We ran AM05 on a neutral gallium monovacancy (site 3 of 5) in InGa₅P₄As₂ [Cm] (36-atom supercell) (remark: doubtful) and found that its net spin magnetisation per cell is 0.328 μB and its largest on-site spin moment is 0.129 μB.
We ran r2SCAN meta-GGA on titanium-site tungsten in Ti₂CGe [R3̄m] (1 out of 14) and found that its cell parameter a is 3.087 Å, its unit-cell parameter c is 19.49 Å, its mean dopant–neighbour distance over the 3 closest atoms is 2.092 Å and its volume change per atom is -0.157 %.
When a Sr₂Cu₂CoO₂Se₂(1 0 0) slab [I4/mmm] (3.9 Å slab) is calculated with SevenNet-0 (machine-learned potential), the specific surface energy is 0.59 J/m2.
We ran mTASK on a neutral sodium interstitial in MgZn2-type KNa₂ (36-atom supercell) and found that its density of states within about 0.4 eV of the Fermi energy is 0.474 states/eV per atom.
We ran BEEF-vdW on Co₆BSn₂ [Fm3̄m] and found that its density of states within about 0.4 eV of the Fermi energy is 1.171 states/eV per atom, its spin polarization near EF is -38.29 % and its largest on-site spin moment is 0.589 μB.
When the (100) surface of YNbAsO [P4/nmm] (9.8 Å film) is calculated with HISS, the computed VBM–CBM gap is 0.00 eV.
When ZrTiSi [P4/nmm] is calculated with WC, the density of states within about 0.2 eV of the Fermi energy is 0.876 states/eV per atom.
We ran HSE12s on the (100) surface of LaRhGa [P4/nmm] (8.6 Å film) and found that its vacuum work function is 3.23 eV.
We ran HSE06 hybrid DFT on an isolated sheet of tungsten ditelluride [P6̄m2] (3 monolayers) and found that its VBM depth below vacuum is 4.94 eV.
We ran r2SCAN meta-GGA on an alpha-boron(101̄1) slab (4.0 Å slab) and found that its nearest-neighbor distance averaged over all atoms is 1.679 Å, its film thickness (nucleus to nucleus) is 2.685 Å and its minimum interatomic distance is 1.588 Å.
When a ScNbCo₂Sb₂(1 1 0) slab [Pmn2₁] (11.3 Å slab) is calculated with HSE06 hybrid DFT, the computed VBM–CBM gap is 0.71 eV.
When yttrium-site scandium (site 2 of 2) in Y₆As₅S [C2/m] (1 out of 18) is calculated with DFT (PBEsol), the density of states within about 0.4 eV of the Fermi energy is 0.183 states/eV per atom.
When a sheet of CoFCl [P21/m] (1 layer) is calculated with DFT-LDA, the largest on-site spin moment is 2.499 μB.
We ran PBEsol+DMFT on NiAsO₄ [I4₁md] and found that its highest long-lived on-site d-electron moment in the paramagnetic (PM) phase is 0.808 μB, its largest instantaneous d-electron local moment is 1.402 μB and its effective mass enhancement is 3.109.
When a SrAg₂GaGe(1 0 0) slab [I4mm] (9.0 Å slab) is calculated with DFT (PBEsol), the nearest-neighbor distance averaged over all atoms is 2.655 Å, the film thickness (nucleus to nucleus) is 6.748 Å and the minimum interatomic distance is 2.448 Å.
We ran DFT (PBEsol) on Ti4Nb2Ni9 [Cm] and found that its computed VBM–CBM gap is 0.00 eV.
When a neutral antimony interstitial in Ba₅Sb₃ [P6₃/mcm] (32-atom supercell) is calculated with HSE06 hybrid DFT, the density of states within about 0.4 eV of the Fermi energy is 0.171 states/eV per atom.
We ran r2SCAN meta-GGA on niobium-site rhenium in L12 NbRu₃ [Pm3̄m] (1 out of 8) (remark: doubtful) and found that its substitution energy is 0.62 eV.
When Ba2IrO3 [Immm] is calculated with BEEF-vdW (remark: doubtful: it includes the strain energy of another functional's geometry), the ΔHf is -1.99 eV per atom.
When a neutral nickel monovacancy in Ti₃Ni₂Si₃ [Cmcm] (48-atom supercell) is calculated with r2SCAN+rVV10, the density of states within about 0.4 eV of the Fermi energy is 0.614 states/eV per atom.
We ran WC on an alpha-cristobalite beryllium fluoride(0 0 1) slab [P4₁2₁2] (5.0 Å slab) and found that its conduction band minimum below the vacuum level is 1.43 eV.
When a Sc₂V₂O₇(0 1 0) slab [C2/m] (8.9 Å slab) is calculated with HSE06 hybrid DFT, the VBM depth below vacuum is 4.68 eV.
When a Cd₅S₂SeTe₂(0 1 0) slab [Cm] (4.3 Å slab) is calculated with DFT-LDA, the conduction band minimum below the vacuum level is 3.81 eV.
When a Ni₃Sn₂Sb(1 0 0) slab [Cmcm] (5.9 Å slab) is calculated with DFT-LDA (remark: doubtful), the density of states within about 0.2 eV of the Fermi energy is 0.494 states/eV per atom.
We ran N12 on ZnV₂O₄ [R3m] and found that its largest on-site spin moment is 1.834 μB. In the lab, ZnV2O4 (phase not stated) shows an ordered moment of 0.8 μB (for V, 4.2 K).
We ran TPSS on tantalum-site germanium in wolframite indium tantalate (1 out of 4) and found that its net spin magnetisation per cell is 1 μB and its largest on-site spin moment is 0.281 μB.
When Sc₃As₂Te [I4/mmm] is calculated with r2SCAN meta-GGA, the cell parameter a is 3.985 Å and the unit-cell parameter c is 16.80 Å.
When an AgTeI(1 0 0) slab [C2/m] (10.9 Å slab) is calculated with DFT-LDA, the VBM depth below vacuum is 5.48 eV.
We ran HISS on a SrAs(1 0 0) slab [Immm] (13.7 Å slab) and found that its computed direct band gap is 1.060 eV.
We ran PET-OMAD-S (machine-learned potential) on vanadium-site magnesium in A15 V₃Ir (1 out of 24) and found that its substitution energy is 1.61 eV.
When a neutral magnesium monovacancy in Mg₃Y₃Au₂Al [P6̄2m] (27 atoms per supercell, pure elements as reference) is calculated with DFT (PBEsol) (remark: doubtful), the defect formation enthalpy ΔHf is 0.35 eV.
We ran HSE06 hybrid DFT on a MnZrS₃(0 0 1) slab [P2₁/m] (14.4 Å slab) and found that its net spin moment is 1.00 Bohr magnetons per atom.